* clean Cu(100), ordered monolayer of the amine C18H39N (R-NH2 → RNH2*, R = octadecyl): optB88-vdW on rev-vdW-DF2 geometries (remark: not checked against measurements; a small difference, which magnifies errors; at one density or more, not every molecule is bonded to the surface) grafting energy per additional molecule between grafting densities of 4.51 and 5.26 nm⁻² (negative = favourable) -2.9 eV
* a-Al2O3 (7.2 OH/nm²), inhibitor layer of CF3C2H4SH (bound by CF3C2H4SH + OH* → C3H4SF3* + H2O), 1.11 nm² cell: ωB97M-V//r2SCAN+rVV10 (remark: r2SCAN+rVV10 missed its lab check on layers' densities and losses; one patch of a glass that a learned potential made; the slab has a lower form) differential adsorption reaction energy per molecule, 0 → 0.9 molecules/nm² (negative = exothermic) -0.12 eV, differential adsorption reaction energy per molecule, 0.9 → 1.8 molecules/nm² (negative = exothermic) -0.17 eV
* bare W(110), inhibitor layer of hexamethyldisilazane (bound by SiMe3(NHSiMe3) → Si2C6H18N* + ½ H2), 1.48 nm² cell: RPBE//r2SCAN+rVV10 (remark: r2SCAN+rVV10 missed its lab check on layers' densities and losses; a molecule has in effect broken) differential adsorption reaction energy per molecule, 1.3 → 2 molecules/nm² (negative = exothermic) 1.91 eV
* a-HfO2 (6.7 OH/nm²), inhibitor layer of pivalic acid (bound by tBuCOOH + OH* → C5H9O2* + H2O), 1.19 nm² cell: optB88-vdW//r2SCAN+rVV10 (remark: r2SCAN+rVV10 missed its lab check on layers' densities and losses; one patch of a glass that a learned potential made) differential adsorption reaction energy per molecule, 0 → 0.8 molecules/nm² (negative = exothermic) -0.71 eV, differential adsorption reaction energy per molecule, 0.8 → 1.7 molecules/nm² (negative = exothermic) -0.90 eV, differential adsorption reaction energy per molecule, 1.7 → 2.5 molecules/nm² (negative = exothermic) -0.91 eV, differential adsorption reaction energy per molecule, 2.5 → 3.3 molecules/nm² (negative = exothermic) -0.82 eV, differential adsorption reaction energy per molecule, 3.3 → 4.2 molecules/nm² (negative = exothermic) 0.46 eV
* methylated a-SiO2 (SiOCH model) with 2.8 Si-CH3 and 1.4 OH per nm², inhibitor layer of ethanol (bound by EtOH → C2H5O* + H*, opening a bond of the surface), 1.45 nm² cell: r2SCAN+rVV10 (remark: this method missed its lab check on layers' densities and losses; one patch of a glass that a learned potential made; sensitive to the site; the slab may have a lower form; this layer may not form) differential adsorption reaction energy per molecule, 0 → 0.7 molecules/nm² (negative = exothermic) -1.29 eV, differential adsorption reaction energy per molecule, 0.7 → 1.4 molecules/nm² (negative = exothermic) -0.99 eV, differential adsorption reaction energy per molecule, 1.4 → 2.1 molecules/nm² (negative = exothermic) -0.55 eV, differential adsorption reaction energy per molecule, 2.1 → 2.8 molecules/nm² (negative = exothermic) -0.58 eV, differential adsorption reaction energy per molecule, 2.8 → 3.4 molecules/nm² (negative = exothermic) -0.72 eV, differential adsorption reaction energy per molecule, 3.4 → 4.1 molecules/nm² (negative = exothermic) -0.39 eV
* clean Ru(0001), inhibitor layer of (dimethylamino)dimethyl(3,3,3-trifluoropropyl)silane (bound by SiMe2(C2H4CF3)(NMe2) → SiC7H15NF3* + ½ H2), 1.57 nm² cell: rev-vdW-DF2//r2SCAN+rVV10 (remark: r2SCAN+rVV10 missed its lab check on layers' densities and losses) differential adsorption reaction energy per molecule, 0 → 0.6 molecules/nm² (negative = exothermic) -1.38 eV, differential adsorption reaction energy per molecule, 0.6 → 1.3 molecules/nm² (negative = exothermic) -1.07 eV, differential adsorption reaction energy per molecule, 1.3 → 1.9 molecules/nm² (negative = exothermic) -0.88 eV, differential adsorption reaction energy per molecule, 1.9 → 2.5 molecules/nm² (negative = exothermic) 0.09 eV
* bare anatase TiO2(101), ordered monolayer of the sulfonic acid C8H18O3S (R-SO3H → RSO3* + H*, R = octyl, H* on a surface anion): optB88-vdW on rev-vdW-DF2 geometries (remark: not checked against measurements; a small difference, which magnifies errors) grafting energy per additional molecule between grafting densities of 2.58 and 3.45 nm⁻² (negative = favourable) -2.6 eV, grafting energy per additional molecule between grafting densities of 3.45 and 5.17 nm⁻² (negative = favourable) -1.8 eV
* clean Mo(110), ordered monolayer of the alcohol C18H38O (R-OH → RO* + ½ H2, R = octadecyl): r2SCAN+rVV10 on rev-vdW-DF2 geometries (remark: not checked against measurements; a small difference, which magnifies errors) grafting energy per additional molecule between grafting densities of 3.58 and 4.09 nm⁻² (negative = favourable) -2.8 eV, grafting energy per additional molecule between grafting densities of 4.09 and 4.77 nm⁻² (negative = favourable) -3.0 eV
* hydroxylated monoclinic ZrO2(-111), with 4.5 bridging OH per nm², inhibitor layer of bis(dimethylamino)dimethylsilane (bound by SiMe2(NMe2)2 + H* → SiC4H12N* + C2H7N), 1.33 nm² cell: rev-vdW-DF2//r2SCAN+rVV10 (remark: r2SCAN+rVV10 missed its lab check on layers' densities and losses) differential adsorption reaction energy per molecule, 0 → 0.8 molecules/nm² (negative = exothermic) -1.39 eV, differential adsorption reaction energy per molecule, 0.8 → 1.5 molecules/nm² (negative = exothermic) -1.53 eV, differential adsorption reaction energy per molecule, 1.5 → 2.3 molecules/nm² (negative = exothermic) -1.31 eV, differential adsorption reaction energy per molecule, 2.3 → 3 molecules/nm² (negative = exothermic) 0.68 eV
* bare TiN(100), ordered monolayer of the phosphonic acid C8H19O3P (R-PO(OH)2 → RPO3* + H2, R = octyl): rev-vdW-DF2 (remark: not checked against measurements; a small difference, which magnifies errors) grafting energy per additional molecule between grafting densities of 3.20 and 3.74 nm⁻² (negative = favourable) -1.4 eV, grafting energy per additional molecule between grafting densities of 3.74 and 4.48 nm⁻² (negative = favourable) -2.6 eV
* bare wurtzite ZnO(10-10), ordered monolayer of the thiol C12H26S (R-SH → RS* + H*, R = dodecyl, H* on a surface anion): optB88-vdW on rev-vdW-DF2 geometries (remark: not checked against measurements; a small difference, which magnifies errors) grafting energy per additional molecule between grafting densities of 2.98 and 3.98 nm⁻² (negative = favourable) -3.0 eV, grafting energy per additional molecule between grafting densities of 3.98 and 4.47 nm⁻² (negative = favourable) -2.7 eV
* clean Cu2O(111) surface, ordered monolayer of the alcohol C18H38O (R-OH → RO* + H*, R = octadecyl, H* on a surface anion): BEEF-vdW on rev-vdW-DF2 geometries (remark: not checked against measurements; a non-stoichiometric surface may be more stable; a small difference, which magnifies errors; at one density or more, not every molecule is bonded to the surface; at one density or more, protons moved, so the layer isn't quite the equation's product; at one density or more, includes a rearrangement of the surface) grafting energy per additional molecule between grafting densities of 3.23 and 4.84 nm⁻² (negative = favourable) -1.5 eV
* clean (001) surface of monoclinic WO3, ordered monolayer of the thiol C10H5F17S (R-SH → RS* + H*, R = 1H,1H,2H,2H-perfluorodecyl, H* on a surface anion): BEEF-vdW on rev-vdW-DF2 geometries (remark: not checked against measurements; a small difference, which magnifies errors; at one density or more, protons moved, so the layer isn't quite the equation's product) grafting energy per additional molecule between grafting densities of 1.84 and 3.69 nm⁻² (negative = favourable) -1.5 eV